Calculated properties

interstitial O in the HfO2/Ge(001) interface region (1.1 Å into the Ge from interface 1, the upper (001) face of Ge against HfO2, bonded to 2 Ge at charge +2, bonded to 1 Ge + 1 Hf at charge -2) was studied in HISS (remark: one site in one model; a metastable level in HSE06; includes a wider rearrangement of the stack; its rebonding leaves an atom further out short of a bond; not converged with the cell's size; its depth differs with its charge; the same calculation in HSE06 missed its lab check), where its transition level above valence band of Ge (-1/-2) equals 0.67 eV.